Computed values

DFT-HSE06 gives a Cu atom occupying a Hg lattice site (site 3 of 5) in CdHg5Te6 (P1) (1/10 substitution) (remark: doubtful: it includes the strain energy of another functional's geometry) a substitutional energy of 0.6 eV.

DFT-PBEsol predicts that a Pt atom occupying a Cu lattice site (9-fold site) in Zr3Cu4Ge2 (P31m) (1/12 substitution) has a substitutional energy of -1.0 eV.

DFT-r2SCAN predicts that a neutral Zn vacancy (8-fold site) in Sr3Zn8Ga3 (P-1) (28-atom cell) has a D(E) averaged from about 0.4 eV below to about 0.4 eV above EF of 0.406 states/eV per atom.

DFT-r2SCAN predicts that CdMg3S3Se (Amm2) has an electron effective mass of 0.23 m_0.

r2SCAN+D4 predicts that the (100) facet of orthorhombic LuGaO3 (slab thickness = 5.5 Å) has a surface formation energy of 1.7 J/m^2.

DFT-PBEsol predicts that Ir substituting for Nb (6-fold site) in Ba5Nb4O15 (P-3m1) (1 in 4) has a total magnetization of the cell of 2 μ_B and a maximum local spin moment of 0.851 μ_B.

r2SCAN+D3(BJ)-ATM+SOC predicts that the (010) surface of Sc3SiSe2 (Immm) (10.8 Å film) has a vacuum work function of 3.5 eV.

HSE12+SOC gives the (010) facet of MoIr5 (C2/m) (slab thickness = 5.8 Å) a calculated energy gap of 0.0 eV.

GAM predicts that Sr2CN2F2 (P-3m1) has an electron effective mass of 0.61 m_0.

DFT-PBEsol predicts that a (001)-cut slab of ScZr8 (thickness ~9 Å, Hf replacing the outermost Sc atoms) has a mean nearest-neighbor separation of 3.038 Å, a vertical distance between the top and bottom atoms of 6.505 Å and a dNN between a substituted site and the rest of the film of 3.023 Å.

DFT-HSE06 predicts that Zn4In4Ga3Ge (P1) has a formation energy per atom of 0.1 eV per atom.

PET-MAD-S 1.6 (machine-learned potential) gives Al3GaNPAs2 (Cm) a formation energy per atom of -0.6 eV per atom.

HISS gives the (100) surface of CaInO2Cl (C2/m) (10.8 Å film) a calculated energy gap of 4.1 eV.

PBEsol+D3(BJ) gives Ga3BNP3 (Cm) a calculated energy gap of 0.6 eV.

DFT-HSE06 gives orthorhombic perovskite CaTiO3 a calculated width of the largest electronic gap close to EF of 3.912 eV and a calculated E_gap (HOMO-LUMO) of 3.912 eV. Experimentally, CaTiO3 (Pnma) has a band gap of 3.62 eV.

DFT-HSE06 gives a neutral Sb monovacancy (next to 4 Ga) in InGa3Sb4 (Pmm2) (32-atom supercell) a calculated E_gap (HOMO-LUMO) of 0.000 eV.

BLYP+SOC gives I substituting for Se (next to 6 Pb) in MgPb2Se3 (P-3m1) (1 in 12) (remark: doubtful: it includes the strain energy of another functional's geometry) a substitutional energy of 0.9 eV.

HSE06+D3 predicts that a free-standing 2D crystal of Te2O3F2 (P-1) (number of layers: 2) has a cleaving energy of 0.4 J/m^2.

DFT-r2SCAN gives neutral antisite Zr on the Ru sublattice in Zr2RuZn3 (R-3m) (24-atom supercell) a mean radial displacement of the defect's first coordination shell (positive outward) of 0.058 Å and a largest displacement of a host atom of 0.101 Å.

DFT-r2SCAN predicts that TlIn4I5 (Immm) has a lattice constant a of 4.944 Å, a b-axis length of 6.990 Å and a c of 24.72 Å.

DFT (LDA) predicts that Mg4SnSb (P4/mmm) has a calculated energy gap of 0.0 eV.

DFT-r2SCAN predicts that LiAgLu2Te4 (P2/m) has a formation energy referenced to the P-3m1 phases of LiLuTe2 and AgLuTe2 of 1.566 meV per atom.

r2SCAN+D3(BJ) predicts that the (100) facet of TiPtO4 (I41md) (slab thickness = 9.7 Å) has a surface formation energy of 1.6 J/m^2.

DFT-PBEsol gives the (010) facet of Sr2PbSnO6 (P21/c) (slab thickness = 8.8 Å) a surface formation energy of 1.1 J/m^2.